DFT (PBEsol) run on rutile-type TiO₂, (101) film coherently strained to RhO₂, space group P21/c, ideal rutile axes, single domain, T = 0 K, constant strain (remark: the same calculation in r2SCAN+rVV10 missed its lab check; functionals disagree over twofold along one direction; undoped rutile TiO2 comes out much too soft) finished: lowest principal static dielectric constant = 191, intermediate principal value of the static permittivity tensor = 262, largest principal static dielectric constant = 620
DFT (PBEsol) run on rutile TiO2 with 2 Al for Ti and 1 O vacancy in 8 formula units, lowest arrangement found, (101) film strained 50% of the way to the lattice of MoO2, space group P1, the ideal rutile cell's axes, single domain at 0 K and fixed strain (remark: the same calculation in r2SCAN+rVV10 missed its lab check; the cell is polar, so this may be a frozen ferroelectric's response; undoped rutile TiO2 comes out much too soft) finished: lowest principal static dielectric constant = 22.2, intermediate principal value of the static permittivity tensor = 33.4, largest principal static dielectric constant = 93.5
DFT (PBEsol) run on perovskite SrHfO3 with 1 Al for Hf and 1 Ta for Hf in 8 formula units, lowest arrangement found, stress-free, space group P-1, pseudocubic axes a ≤ b ≤ c, single domain at 0 K and fixed strain (remark: the same calculation in r2SCAN+rVV10 missed its lab check) finished: lowest principal static dielectric constant = 28.6, intermediate principal value of the static permittivity tensor = 30.4, largest principal static dielectric constant = 56.9
DFT (PBEsol) run on Be-doped rock-salt MgO (2 Be replacing Mg in 16 formula units), lowest arrangement found, stress-free, space group Cc, pseudocubic axes a ≤ b ≤ c, single domain at 0 K and fixed strain (remark: the same calculation in r2SCAN+rVV10 missed its lab check; r2SCAN+rVV10 misses the rise in permittivity seen in real (Be,Mg)O films) finished: lowest principal static dielectric constant = 9.79, intermediate principal value of the static permittivity tensor = 10.3, largest principal static dielectric constant = 10.5
DFT (LDA) run on perovskite SrTiO3, (001) film clamped to the lattice of BaSnO3, space group Ima2, pseudocubic axes a ≤ b, single domain at 0 K and fixed strain (remark: the same calculation in r2SCAN+rVV10 missed its lab check; the cell is polar, so this may be a frozen ferroelectric's response; omits the quantum motion that keeps real SrTiO3 non-polar) finished: lowest principal static dielectric constant = 19.7, intermediate principal value of the static permittivity tensor = 34.9, largest principal static dielectric constant = 38.6
r²SCAN+rVV10 with PBEsol's Born charges and ε∞ run on superlattice built from repeated rutile TiO₂/SiO₂ (110) bilayers, 2 and 1 cation planes in turn, stress-free, space group Cmcm, the ideal rutile cell's axes a ≤ b, single domain at 0 K and fixed strain (remark: this method missed its lab check; functionals give different space groups; one mode may be slightly unstable; undoped rutile TiO2 comes out much too soft) finished: lowest principal static dielectric constant = 34.0, intermediate principal value of the static permittivity tensor = 51.0, largest principal static dielectric constant = 150
DFT (LDA) run on rutile TiO₂ with 1 Ti replaced by Y and 1 O by F in a supercell of 16 formula units, most stable configuration found, fully relaxed cell, monoclinic Cm, parent rutile axes with a ≤ b, monodomain, constant strain, T = 0 K (remark: the same calculation in r2SCAN+rVV10 missed its lab check; the rutile cell can't hold a distortion that may lower it; functionals disagree on how polar it is; the cell is polar, so this may be a frozen ferroelectric's response; undoped rutile TiO2 comes out much too soft) finished: lowest principal static dielectric constant = 280, intermediate principal value of the static permittivity tensor = 296, largest principal static dielectric constant = 640
r²SCAN+rVV10 with PBEsol's Born charges and ε∞ run on BaTiO₃ perovskite, (001) film at +1% biaxial strain, space group Amm2, pseudocubic axes a ≤ b, single domain at 0 K and fixed strain (remark: this method missed its lab check; a very soft mode makes the permittivity uncertain normal to the film; functionals disagree over twofold along one direction; the cell is polar, so this may be a frozen ferroelectric's response) finished: lowest principal static dielectric constant = 24.0, intermediate principal value of the static permittivity tensor = 40.9, largest principal static dielectric constant = 1380
DFT (PBEsol) run on anatase TiO2 with 1 Hf for Ti in 8 formula units, (101) film at +2% biaxial strain, space group P1, the ideal anatase cell's axes, single domain at 0 K and fixed strain (remark: the same calculation in r2SCAN+rVV10 missed its lab check; the cell is polar, so this may be a frozen ferroelectric's response) finished: lowest principal static dielectric constant = 29.0, intermediate principal value of the static permittivity tensor = 63.6, largest principal static dielectric constant = 107
r²SCAN+rVV10 with PBEsol's Born charges and ε∞ run on SrHfO₃ (perovskite, 8 f.u. cell, 1 Ta in place of Hf, 1 N in place of O), lowest-energy configuration found, zero stress, space group P1, pseudocubic axes a ≤ b ≤ c, single-domain response at 0 K and constant strain (remark: this method missed its lab check; the cell is polar, so this may be a frozen ferroelectric's response) finished: lowest principal static dielectric constant = 27.3, intermediate principal value of the static permittivity tensor = 30.5, largest principal static dielectric constant = 34.5
r²SCAN+rVV10 with PBEsol's Born charges and ε∞ run on perovskite SrTiO3 with 1 Y for Ti and 1 Nb for Ti in 8 formula units, lowest arrangement found, stress-free, space group P1, pseudocubic axes a ≤ b ≤ c, single domain at 0 K and fixed strain (remark: this method missed its lab check; the cell is polar, so this may be a frozen ferroelectric's response; omits the quantum motion that keeps real SrTiO3 non-polar) finished: lowest principal static dielectric constant = 44.5, intermediate principal value of the static permittivity tensor = 62.2, largest principal static dielectric constant = 68.0
DFT (PBEsol) run on perovskite-phase SrTiO₃ with 1 zinc and 2 niobium co-substituted for titanium in every 8 formula units, lowest-energy configuration found, zero stress, space group P1, pseudocubic axes a ≤ b ≤ c, single-domain response at 0 K and constant strain (remark: the same calculation in r2SCAN+rVV10 missed its lab check; a very soft mode makes the permittivity uncertain along one axis; functionals give different space groups; the cell is polar, so this may be a frozen ferroelectric's response; omits the quantum motion that keeps real SrTiO3 non-polar) finished: lowest principal static dielectric constant = 102, intermediate principal value of the static permittivity tensor = 270, largest principal static dielectric constant = 407
DFT (PBEsol) run on neodymium-doped TiO₂ anatase (2 Nd in place of titanium and 1 vacant oxygen site in 8 formula units), energetically most favorable arrangement found, stress-free cell (P1), referred to ideal anatase axes with a ≤ b, mechanically clamped single-domain response at 0 K (remark: the same calculation in r2SCAN+rVV10 missed its lab check; the anatase cell is probably only metastable; the anatase cell is partly reconstructed) finished: lowest principal static dielectric constant = 14.4, intermediate principal value of the static permittivity tensor = 16.8, largest principal static dielectric constant = 25.2
DFT (PBEsol) run on anatase polymorph of TiO₂ doped substitutionally with 1 Er (for Ti) and interstitially with 1 H per 8 formula units, energetically most favorable arrangement found, stress-free cell (P1), referred to ideal anatase axes with a ≤ b, mechanically clamped single-domain response at 0 K (remark: the same calculation in r2SCAN+rVV10 missed its lab check; functionals disagree over twofold along one direction; functionals disagree on whether it's polar; the cell is polar, so this may be a frozen ferroelectric's response) finished: lowest principal static dielectric constant = 24.4, intermediate principal value of the static permittivity tensor = 47.6, largest principal static dielectric constant = 115
DFT (LDA) run on Ruddlesden-Popper phase Ba₂TiO₄, stress-free, space group I4/mmm, the ideal Ruddlesden-Popper cell's axes a ≤ b, single domain at 0 K and fixed strain (remark: the same calculation in r2SCAN+rVV10 missed its lab check; functionals disagree over twofold along one direction; functionals give different space groups) finished: lowest principal static dielectric constant = 19.8, intermediate principal value of the static permittivity tensor = 331, largest principal static dielectric constant = 331